First-principles data

With RPBE ΔSCF on r2SCAN+rVV10 geometries, we obtain for a Si atom (bonded to H and 3 Cl, and to Al of the surface) of intact adsorbed SiHCl3 on pristine Al(111) (coverage 0.91 × 10¹⁴ cm⁻²) (remark: its lab check passed, but had no case like this; partly dissociated, with a bond stretched by over 18%; at best metastable, as a reacted form is lower) a Si 2p3/2 core-level binding energy (CLBE, Fermi-level reference, aligned to one measured peak) of 100.89 eV.
With r2SCAN ΔSCF on r2SCAN+rVV10 geometries, we obtain for a surface Si atom (bonded to 3 Si, and to Si of the adsorbate; 0.4 Å below the adsorbate-free surface's top heavy atom) beside reacted SiH2(NEt2)2 (split into C4H12NSi (on Si) and C4H10N (on Si)) on bare Si(100) p(2×2) surface with tilted dimers (coverage 0.42 × 10¹⁴ cm⁻²) (remark: its lab check passed, but had no case like this; other products may be lower) a BE(Si 2p3/2) relative to E_vac of the surface prior to adsorption (single-line experimental calibration) of 104.36 eV, a Si 2p3/2 relative binding energy (substrate line set to zero) of 0.12 eV, an initial-state part of BE(Si 2p3/2) − BE(substrate Si 2p3/2) of 0.01 eV and a final-state term of ΔEB(Si 2p3/2) relative to the substrate peak of 0.11 eV.
Calculations on a Si atom (bonded to N and 3 C) of intact adsorbed SiMe3(NMe2) on amorphous Ta2O5 bearing 4.7 OH groups per square nanometer (coverage 0.79 × 10¹⁴ cm⁻²) with HSE06 ΔSCF on r2SCAN+rVV10 geometries (remark: its lab check passed, but had no case like this; one small patch, and a learned potential made the glass; the surface is metastable, as it has a lower form; at best metastable, as a reacted form is lower) yield a BE(Si 2p3/2) relative to E_vac of the surface prior to adsorption (single-line experimental calibration) of 105.29 eV.
Calculations on a surface Si atom (bonded to 3 Co and 2 Si, and to N of the adsorbate; 0.1 Å above the adsorbate-free surface's top heavy atom; one of 3 alike) beside intact adsorbed ZrCp(NMe2)3 on CoSi2(111) without adsorbates, its outer trilayer consisting of one Co plane between two Si planes (coverage 0.91 × 10¹⁴ cm⁻²) with r2SCAN ΔSCF on r2SCAN+rVV10 geometries (remark: its lab check passed, but had no case like this; partly dissociated, with a bond stretched by over 18%) yield a Si 2p3/2 core-level binding energy (CLBE, Fermi-level reference, aligned to one measured peak) of 99.38 eV, a Si 2p3/2 relative binding energy (substrate line set to zero) of -0.01 eV, an initial-state part of BE(Si 2p3/2) − BE(substrate Si 2p3/2) of -0.05 eV and a final-state term of ΔEB(Si 2p3/2) relative to the substrate peak of 0.04 eV.
Calculations on a Si atom (bonded to 4 Cl, and to 2 N of the surface) of intact adsorbed SiCl4 on NH2/NH-terminated β-Si3N4(10-10) with 4.5 NH2 nm⁻² and 4.5 NH nm⁻² (coverage 0.76 × 10¹⁴ cm⁻²) with r2SCAN ΔSCF on r2SCAN+rVV10 geometries (remark: its lab check passed, but had no case like this) yield a BE(Si 2p3/2) relative to E_vac of the surface prior to adsorption (single-line experimental calibration) of 106.88 eV, a Si 2p3/2 relative binding energy (substrate line set to zero) of 1.32 eV, an initial-state part of BE(Si 2p3/2) − BE(substrate Si 2p3/2) of 1.51 eV and a final-state term of ΔEB(Si 2p3/2) relative to the substrate peak of -0.19 eV.
Calculations on a Si atom (bonded to 2 N and 2 C) of intact adsorbed SiMe2(NMe2)2 on bare In0.5Ga0.5As(110) (coverage 0.69 per nm²) with HSE06 ΔSCF on r2SCAN+rVV10 geometries (remark: its lab check passed, but had no case like this; the alloy is an ordered stand-in) yield a BE(Si 2p3/2) relative to E_vac of the surface prior to adsorption (single-line experimental calibration) of 106.24 eV.